First-principles data

[rev-vdW-DF2] cyclo[CH(O)CH₂CH₂CHCHCH]_ad + O_ad → cyclo[CCH(O)CH₂CH₂CHCH]_ad + OH_ad on the (101̄1) surface of Ru (remark: this method missed its lab check): ΔE‡ from the separately adsorbed reactants = 1.25 eV
[PBEsol] HfO₂:Al,Sc (Pbcn, cation fractions 3.12% Al and 3.12% Sc, compensating V_O on 1.56% of O sites), no applied stress, one SQS realization with cell contents Hf₃₀AlScO₆₃ (remark: not checked against measurements): energy above the polar orthorhombic phase (Pca2_1) = 59.4 meV per formula unit
[r2SCAN] Te-doped InP (F-43m, 3.1×10²⁰ cm⁻³, 1.56% of P sites substituted), non-SOC calculation, ordered array of charge-neutral dopants, undoped r2SCAN+rVV10 cell parameters (remark: not checked against measurements): number of free electrons per dopant atom = 1
[PBEsol ΔSCF on r2SCAN+rVV10 geometries] α-cristobalite SiO₂(101) with 4.9 Q³ silanols/nm², N atom (in C6H19AlHfN3O2; bonded to 2 C and Hf; one of 3 alike) of the adsorbed product of the step Al-O-H* + Hf(NMe2)4 → Al-O-Hf(NMe2)3* + HNMe2 (earlier: AlMe3 monomer binds at O-H and loses Me as CH4, then H2O replaces the grafted group's Me with OH, releasing CH4 (twice)), areal coverage of 0.61 per square nanometer (remark: not checked against measurements; the product may have lower forms): N 1s XPS peak shift in binding energy, with N bonded to 2 C and one Hf in vapor-phase Hf(NMe2)4 set to zero = 0.35 eV
[scalar-relativistic ωB97M-V] rhenium–lead neutral-atom pair in isolation, lowest electronic state found, relative to the separated-atom limit (remark: not checked against measurements): interaction potential at an internuclear distance of 0.45 Å = 8063.0 eV, interaction potential at an internuclear distance of 0.5 Å = 5592.1 eV, interaction potential at an internuclear distance of 0.6 Å = 2894.9 eV, interaction potential at an internuclear distance of 0.7 Å = 1616.5 eV, interaction potential at an internuclear distance of 0.8 Å = 943.5 eV, interaction potential at an internuclear distance of 0.9 Å = 570.6 eV
[scalar-relativistic r2SCAN] an isolated pair of neutral K and Pb atoms, lowest electronic state found, spin-unrestricted: ⟨S²⟩ at 2.2 Å = 3.76, ⟨S²⟩ at 2.4 Å = 3.76, ⟨S²⟩ at 2.6 Å = 3.76, ⟨S²⟩ at 2.8 Å = 3.76
[r2SCAN-D4//ωB97X-D3(BJ)] e + BF(NH₂) → NH₂ + BF+ + 2e (dissociative ionization, gas phase) (remark: not checked against measurements): Eth (thermochemical, 0 K) = 14.33 eV
[LAK with a full core hole on r2SCAN geometries] amorphous In-Ga-Zn oxide (In:Ga:Zn = 1:2:1), O atom (neighbours In at 2.05 Å (which has 5 O), In at 2.11 Å (5 O), In at 2.14 Å (4 O); 3.02 Å from the defect) at an O vacancy (charge 0; the missing O was bonded to 1 In and 2 Ga; nearest metals In at 1.6 Å, Ga at 1.7 Å, Ga at 2.9 Å, In at 3.1 Å and Zn at 3.4 Å) (remark: such values missed their lab check; a learned potential made the glass; includes a lasting rearrangement of the glass): O K-edge XANES onset shift (same atom, with defect minus without) = -0.48 eV, O K-edge absorption centroid shift relative to the same atom without the defect = 0.17 eV
[LDA] wurtzite AlN with Be on 16.7% of the cation sites and Sn on 16.7% of the cation sites, stress-free, one quasi-random Al32Be8Sn8N48 cell, single domain (remark: not checked against measurements): piezoelectric stress constant e33 = 1.56 C/m², piezoelectric stress constant e31 = -0.64 C/m², piezoelectric stress constant e15 = -0.35 C/m², e31,f piezoelectric coefficient of a substrate-clamped film = -1.14 C/m²
[RPBE//rev-vdW-DF2] SiICH₂CHCH₂ on Si-terminated NiSi₂(111) (remark: the same calculation in rev-vdW-DF2 missed its lab check): ΔE_form (ref. CH₄(g), SiH₄(g), HI(g), H₂(g)) = 2.31 eV
[scalar-relativistic LDA] sodium–potassium neutral-atom pair in isolation, lowest electronic state found, relative to the separated-atom limit (remark: not checked against measurements): interaction potential at an internuclear distance of 0.125 Å = 10532.7 eV, interaction potential at an internuclear distance of 0.15 Å = 7714.7 eV, interaction potential at an internuclear distance of 0.2 Å = 4477.4 eV, interaction potential at an internuclear distance of 0.25 Å = 2807.5 eV, interaction potential at an internuclear distance of 0.3 Å = 1883.4 eV, interaction potential at an internuclear distance of 0.35 Å = 1341.4 eV
[harmonic transition-state theory on optB88-vdW//rev-vdW-DF2] Si(CH₃)₂* → SiCH₃* + CH₃* on Cu(111) (remark: the same calculation in rev-vdW-DF2 missed its lab check on barriers): log10(k1/s⁻¹), forward step, T = 200 °C = 1.0, log10(k1/s⁻¹), forward step, T = 300 °C = 3.0, log10(k1/s⁻¹), forward step, T = 400 °C = 4.4, log10 kb (s⁻¹ per site, unit coverages) at 300 °C = 9.6
[HSE06 on r2SCAN+rVV10 geometries] anatase TiO2 with 2 Bi for Ti and 1 O vacancy in 12 formula units, lowest arrangement found, stress-free (remark: the same calculation in r2SCAN+rVV10 missed its lab check; the rutile cell is partly reconstructed; the rutile cell can't hold a distortion that may lower it; the anatase cell is partly reconstructed; these methods wrongly put other TiO2 phases below rutile): total energy with respect to the rutile phase = -122.9 meV per formula unit
[optB88-vdW//rev-vdW-DF2] C–H bond cleavage in adsorbed cyclopentadiene to give adsorbed Cp and H on Al/Rh-terminated RhAl(110) (remark: the same calculation in rev-vdW-DF2 missed its lab check): ETS − EIS, with the adsorbed reactant as initial state = 0.97 eV, apparent activation energy relative to the gas-phase reactant = -0.54 eV
[RPBE on rescaled r2SCAN geometries] one fluorine atom introduced into the amorphous Ti₃₇Al₂₇C₃₆ structure, in one cell, at the most stable site, with nearby atoms Al 1.82, Ti 2.12, Ti 2.16 Å away, without zero-point energy (remark: not checked against measurements; a cell of the glass isn't fully settled; a learned potential made the glass): solution energy per atom at the most stable site relative to F₂ gas = -3.51 eV
[transition-state theory on r2SCAN+rVV10 (no better than guessing on published processes)] bare Cu(111) versus methylated amorphous SiO2 (a model of SiOCH), with 2.8 Si-CH3 and 1.4 OH per nm², initial uptake of tricarbonyl(2,3-dimethylbutadiene)ruthenium after the inhibitor 3-hexyne (100 Pa; a layer with a one-molecule gap in each cell wherever it stays), precursor at 10 Pa (remark: this method missed its lab check on sticking probabilities; first steps on ideal surfaces, not a film's selectivity; one patch of a glass that a learned potential made; the limits are for a further step that takes 1 s or no time; the slab may have a lower form; this approach missed its lab check on selectivity; uptake on Cu(111) is rough; uptake on SiOCH may be too low): lower bound on the orders of magnitude by which uptake is faster on Cu(111) than on SiOCH at 250 °C = 0.5, lower bound on the orders of magnitude by which uptake is faster on Cu(111) than on SiOCH at 350 °C = -0.6, upper limit of log10(R_Cu(111)/R_SiOCH) for uptake at 250 °C = 5.0, upper limit of log10(R_Cu(111)/R_SiOCH) for uptake at 350 °C = 5.5
[ωB97X-D3(BJ)] gaseous GeMe3(OMe), name: methoxytrimethylgermane: shortest Ge–C bond length (central atom to ligand) = 1.938 Å, maximum Ge–C distance (central atom to ligand) = 1.949 Å, internuclear separation R(Ge–O) = 1.795 Å, smallest C–Ge–C bond angle = 111 deg, θ_max(C–Ge–C) = 113 deg, minimum bond angle θ(C–Ge–O) = 104 deg
[HSE06 + Boltzmann transport with a constant mean free path] RhZn13 (C2/m), r2SCAN structure, axes c < b < a (remark: the same calculation in r2SCAN missed its lab check): 295 K Hall concentration (unsigned, from the mean Hall coefficient) = 6.67 ×10²² cm⁻³, Hall mobility μH at 295 K per nanometer of mean free path = 0.585 cm²/Vs
[ωB97M-V//r2SCAN+rVV10] non-crystalline Si₃N₄ with 4.3 surface NH₂ and 4.3 surface NH per square nanometer, reaction Ru(dmbd)(CO)3 → Ru(dmbd)(CO)2* + CO (Ru(dmbd)(CO)3 = tricarbonyl(2,3-dimethylbutadiene)ruthenium), in-plane cell area 1.16 nm² (remark: not checked against measurements; its edge-sharing tetrahedra may be unusually reactive; one patch of a glass that a learned potential made; the slab has a lower form): final-state energy with products adsorbed, relative to reactants at infinite separation = -0.23 eV, E(separated products) − E(separated reactants) = -0.07 eV, energy of desorption of the volatile product = 0.16 eV
[ωB97M-V//ωB97X-D3(BJ)] gaseous CoCp, name: (cyclopentadienyl)cobalt (remark: a structure keeps a stray imaginary mode): ΔE_relax (anion, neutral geometry → anion geometry) = -0.04 eV
[transition-state theory on optB88-vdW//r2SCAN+rVV10] disordered RuO2 layer on Ru(0001), with 3.8 OH per nm² (a model of ruthenium's native oxide), reaction O-H* + Hf(NMe2)4 → O-Hf(NMe2)3* + HNMe2 (Hf(NMe2)4 = tetrakis(dimethylamido)hafnium), 1.57 nm² cell, gas at 10 Pa (remark: r2SCAN+rVV10 missed its lab check on sticking probabilities; a structure isn't fully relaxed; includes a change of the surface's moments; includes a rearrangement of the surface; its electronic state is in doubt; one patch of a glass that a learned potential made): log10(net TOF / s⁻¹) at 150 °C, without competing reactions = 4.1, log10(net TOF / s⁻¹) at 250 °C, without competing reactions = 4.1, log10(net TOF / s⁻¹) at 350 °C, without competing reactions = 4.0, log10(net TOF / s⁻¹) at 450 °C, without competing reactions = 4.0
[PBEsol (partly with r2SCAN force constants) + T-matrix and Boltzmann transport] monoclinic HfO₂, As atom occupying an O lattice site (As_{O}), O site with CN = 3, As off-center, q = -1, defect conc. 1E20/cm3, excl. free-carrier scattering, direction-averaged (remark: the same calculation in r2SCAN missed its lab check on dopants that give free carriers; the defect's scattering is probably a little low; the host's anharmonic force constants fit less well than usual): decrease in the lattice contribution to the thermal conductivity at 300 K = 27 %, increase in thermal resistivity at 300 K = 29 m K/kW
[HSE06] wurtzite-structure AlN containing 12.5 at.% magnesium and 12.5 at.% titanium relative to total cations, no applied stress, one SQS realization with cell contents Al₃₆Mg₆Ti₆N₄₈: √(C33^D/ρ) = 9.70 km s⁻¹
[PBE0-D3(BJ)//ωB97X-D3(BJ)] gas-phase dissociative electron attachment e⁻ + Se(OH)(OEt) → Se(OEt) + OH⁻ (remark: not checked against measurements): Eth (thermochemical, 0 K) = 1.21 eV
[r2SCAN-D4//ωB97X-D3(BJ)] gas-phase dissociative electron attachment e⁻ + AsHMe → AsH + CH3⁻ (remark: not checked against measurements): Eth (thermochemical, 0 K) = 2.50 eV
[ωB97M-V//ωB97X-D3(BJ)] gaseous Ti(OEt)3, name: triethoxotitanium: Ti 3d weight in the excess-electron MO of the relaxed anion = 67 %, Ti 4s weight in the excess-electron MO of the relaxed anion = 28 %, rms radius of the anion orbital holding the extra electron after geometry relaxation = 1.9 Å
[r2SCAN+rVV10] clean NiSi(010) with adsorbed WCl₅, face indexed in Pnma with b the shortest axis, undissociated, 0.89 molecules/nm² (remark: the thin slab distorts; the surface is metastable, as it has a lower form; at best metastable, as a reacted form is lower in r2SCAN+rVV10): surface distortion energy = 0.40 eV, adsorbate deformation energy = 3.63 eV, interaction energy of the strained adsorbate and surface in the distortion/interaction analysis = -7.74 eV, nonlocal vdW term of the adsorption energy = -0.78 eV, adsorption-induced change in zero-point energy = 0.02 eV, harmonic wavenumber of the highest-frequency adsorbate mode = 384 cm⁻¹
[unimolecular rate theory on ωB97M(2)//PBE0-D3(BJ)] gaseous CH3C(CH3)2CH3, at 10 Pa with 100 Pa N₂ as the bath gas (remark: the same calculation in ωB97M-V missed its lab check on main-group rates): common logarithm of the upper bound to the total one-step unimolecular thermal decomposition rate in s⁻¹ at 100 °C = -31.5, common logarithm of the upper bound to the total one-step unimolecular thermal decomposition rate in s⁻¹ at 200 °C = -20.5, common logarithm of the upper bound to the total one-step unimolecular thermal decomposition rate in s⁻¹ at 300 °C = -13.3, common logarithm of the upper bound to the total one-step unimolecular thermal decomposition rate in s⁻¹ at 400 °C = -8.3, lower bound on decomposition temperature T_dec, defined by a total one-step unimolecular rate of 0.01 s⁻¹ = 590 °C
[B3LYP-D4/C-PCM with 12 explicit outer waters] aqueous [TiCl₄(H₂O)₂] complex, geometry: octahedral, multiplicity: 1: average titanium–chlorine bond length = 2.308 Å, mean titanium–oxygen distance for inner-sphere water ligands = 2.093 Å, number of hydrogen bonds donated to outer-sphere water molecules = 4, number of HOH···solute hydrogen bonds from the outer waters = 2
[RPBE//r2SCAN+rVV10] bare (100) face of TiN, reaction ZrCl4 → ZrCl3* + Cl*, in-plane cell area 1.16 nm² (remark: not checked against measurements): final-state energy with products adsorbed, relative to reactants at infinite separation = -0.32 eV
[HSE06 on r2SCAN geometries] In-Ga-Zn oxide (amorphous, 2:1:1 metal atomic ratio), Ga atom (neighbours O at 1.85, 1.92, 1.92 and 1.95 Å; H at 1.90 Å; nearest metal In at 2.99 Å; 1.9 Å from the defect) at interstitial H (charge -1; as H on metal; nearest metals Ga at 1.9 Å, In at 2.0 Å, Zn at 2.5 Å, In at 3.0 Å and In at 3.1 Å) (remark: such values missed their lab check; a learned potential made the glass; usually not the lowest form at this charge): gallium-71 quadrupolar coupling C_Q = 9.6 MHz, EFG asymmetry parameter η = 0.63
[harmonic transition-state theory on optB88-vdW//rev-vdW-DF2] dissociation of adsorbed CH₂CHCCH into adsorbed CHCHCCH and H on the Co/Si-terminated CoSi₂(110) surface (remark: the same calculation in rev-vdW-DF2 missed its lab check on barriers): log10(k1/s⁻¹), forward step, T = 200 °C = 5.5, log10(k1/s⁻¹), forward step, T = 300 °C = 6.8, log10(k1/s⁻¹), forward step, T = 400 °C = 7.7, log10 kb (s⁻¹ per site, unit coverages) at 300 °C = 5.9, log₁₀ of the surface reaction probability per collision from the gas phase at 300 °C = 0.0